DFT (PBE) gives a (001) slab of MnP-type palladium monogermanide (t_film = 6.2 Å) a density of states within about 0.2 eV of the Fermi energy of 0.462 states/eV per atom.
revPBE predicts that a neutral C interstitial in HfSiC2 [R3m] (under +2.25% of biaxial strain in the (0001) plane (on the ordered crystal's own axes), 28-atom cell) has a theoretical maximum gap around the Fermi energy of 0.287 eV and a theoretical E_gap (HOMO-LUMO) of 0.117 eV.
r2SCAN meta-GGA gives MgCdHgTe3 [Imm2] a cell parameter a of 4.636 angstrom, a lattice constant b of 4.636 angstrom and a lattice constant c of 19.45 angstrom.
DFT (PBE) gives orthorhombic hafnium titanium vanadium nitride HfTi₂V₂N₅ [Immm, No. 71] a density of states within about 0.2 eV of the Fermi energy of 0.625 states/eV per atom.
DFT-LDA predicts that MgZn4S5 [R3m] has an effective mass of electrons of 0.17 m0.
DFT-LDA gives Cs2PbSnI6 [Pmc21] a cell parameter a of 4.654 angstrom, a lattice constant b of 17.23 angstrom, a lattice constant c of 10.16 angstrom, a density of 5.516 g/cm3, a mean distance to the closest neighbouring atom of 3.229 angstrom and a mean Sn–neighbor distance (6 nearest neighbors) of 3.152 angstrom.
MS2 gives a (101) slab of tetragonal intermetallic CsK [P4/mmm, No. 123] (t_film = 11.7 Å) an E_vac − E_F of 2.20 eV.
DFT (PBE) gives a (0001) slab of 4H-germanium (d_slab = 19.7 Å, hydrogen termination) an electron affinity (EA) of 4.14 eV.
PBE0 gives tetragonal aluminum gallium nitride AlGaN₂ [P-4m2, No. 115] a theoretical lowest direct band-gap energy E_dir of 4.776 eV.
vdW-DF predicts that tetragonal hafnium zirconium tantalum nitride HfZrTaN₃ [I4mm, No. 107] has a theoretical band gap of 0.00 eV.
DFT (PBE) predicts that Na2SeO [P4/mmm] has a cell parameter a of 2.916 angstrom, a lattice constant c of 7.789 angstrom, a density of 3.534 g/cm3, a mean distance to the closest neighbouring atom of 2.551 angstrom and a smallest interatomic separation of 2.429 angstrom.
r2SCAN+D3(BJ) gives the (110) surface of BSb [F-43m] (9.2 Å film) a surface formation energy of 1.53 J m-2.
PBE+rVV10L gives a two-dimensional (2D) nanosheet of trigonal ZrTe₂ (zirconium(IV) telluride) [P-3m1, No. 164] (1-layer slab) a theoretical band gap of 0.00 eV.
HSE06@PBE gives a (110) slab of tetragonal strontium calcium telluride SrCaTe₂ [P4/mmm, No. 123] (t_film = 9.7 Å) a theoretical lowest direct band-gap energy E_dir of 2.737 eV.
SCAN gives Ga substituting for Si (site 1 of 2) in HfZrSi2O8 [I-4m2] (1 in 6) (remark: doubtful: it includes the strain energy of another functional's geometry) a ΔE_sub of 6.51 eV.
r2SCAN meta-GGA predicts that a neutral O vacancy (site 2 of 4) in HfZr2TiO8 [Cmm2] (24-atom cell) has a total magnetic moment per cell of 0.000 Bohr magnetons and a largest local magnetic moment (spin contribution) of 0.001 Bohr magnetons.
HSE06 hybrid DFT gives a carbon atom occupying a nitrogen lattice site (CN) (site 3 of 5) in orthorhombic scandium indium nitride Sc₃InN₄ [Pmmm, No. 47] (1 out of 16) (remark: doubtful) a total magnetic moment per cell of 0.498 Bohr magnetons and a largest local magnetic moment (spin contribution) of 0.147 Bohr magnetons.
DFT (PBEsol) gives a film with its surfaces parallel to the (010) planes of yttrium scandium indium nitride Y₃Sc₂InN₆ (~7 Å thick ({110} of the parent tetragonal lattice)) a theoretical lowest direct band-gap energy E_dir of 0.723 eV.
PET-MAD-S 1.6 (machine-learned potential) gives trigonal cadmium zinc selenide CdZnSe₂ [P3m1, No. 156] a volume of 25.7 Å^3/atom.
PBE0@PBE gives a two-dimensional (2D) nanosheet of In₆Te₃Se₂S (remark: doubtful) an electron affinity (EA) of 3.65 eV.
HSE06@PBE predicts that the (110) surface of zinc-blende GaN [F-43m] (4.8 Å film) has an ionization potential of 6.44 eV. Experimentally, GaN (P63mc) has an ionisation energy of 7.5 eV (p-type; sum of electron affinity and band gap).
r2SCAN meta-GGA gives a (11-20) slab of trigonal GaAlNP [P3m1, No. 156] (t_film = 7.0 Å) an ionization potential of 5.46 eV.
r2SCAN meta-GGA gives a (001) slab of Pt (platinum) (t_film = 5.9 Å) a surface formation energy of 2.08 J m-2. Experiment gives Pt (Fm-3m) a mean surface energy of 2.28 J/m² (solid at melting point).
DFT (PBEsol) gives a neutral nitrogen vacancy (VN) (site 8 of 8) in monoclinic GeSi₅N₈ [Pm, No. 6] (simulation box of 28 atoms) an average outward breathing displacement of the defect's nearest neighbours of -0.086 angstrom and a maximum atomic displacement in the host lattice of 0.174 angstrom.
SevenNet-0 (machine-learned potential) gives Te2TiO6 [P21/c] a bulk modulus of 19 GPa.
PBE+D4 predicts that neutral antisite selenium on the sulfur sublattice (SeS) (next to 3 Mg and 1 Zn) in trigonal MgZn₂S₂Se [P3m1, No. 156] (simulation box of 24 atoms) has a theoretical maximum gap around the Fermi energy of 1.636 eV and a theoretical E_gap (HOMO-LUMO) of 1.636 eV.
r2SCAN meta-GGA gives neutral antisite tin on the hafnium sublattice (SnHf) in monoclinic Hf₂Sn₂S₇Se [Cm, No. 8] (24-atom cell, chemical potentials of the pure elements) a formation energy of 3.76 eV.
r2SCAN+rVV10 predicts that a two-dimensional (2D) nanosheet of 2H-WSSe (thickness of 3 layers) (remark: doubtful) has an ionization potential of 3.91 eV.
r2SCAN meta-GGA predicts that a (11-20) slab of hexagonal tantalum niobium carbide TaNbC₂ [P-6m2, No. 187] (t_film = 7.4 Å) has a mean distance to the closest neighbouring atom of 2.081 angstrom, a slab thickness between the outermost nuclei of 6.068 angstrom and a smallest interatomic separation of 2.007 angstrom.
PBE+D3 gives a two-dimensional (2D) nanosheet of monoclinic As₂Se₃ (arsenic(III) selenide) [C2/m, No. 12] (thickness of 2 layers) an effective mass of electrons of 0.13 m0.
DFT (PBEsol) gives a tantalum atom occupying a zirconium lattice site (TaZr) (6-fold site) in trigonal Zr₂SSe₂Te [P3m1, No. 156] (1 out of 8) (remark: doubtful: it includes the strain energy of another functional's geometry) a ΔE_sub of 1.48 eV.
DFT (PBE) gives a (11-20) slab of trigonal Ga₂AlP₂As [P3m1, No. 156] (t_film = 5.9 Å) an electron affinity (EA) of 4.89 eV.